Simulation summary

crystal; system; method; remark; IS energy referenced to the separated reactants, neutral site and gas-phase H2 [eV]
an O vacancy near the interface of SiO2 on Si0.5Ge0.5(001) strained to Si; 5.7 Å into the amorphous SiO2 from interface 1, total charge 0, reaction: Si-Si + H2 → Si-H + H-Si; r2SCAN; "one path at one site in one model; the reactants have a lower arrangement; not checked against measurements"; 0.56
O vacancy close to the o-Hf0.5Zr0.5O2(100)/a-Al2O3 heterointerface; 1.3 Å into the amorphous Al2O3 from interface 1, total charge 0, reaction: the O vacancy + H2 → 2 H on its cations; RPBE; "one path at one site in one model; the H2 is bound to the site; the reactants have a lower arrangement; not checked against measurements"; 1.81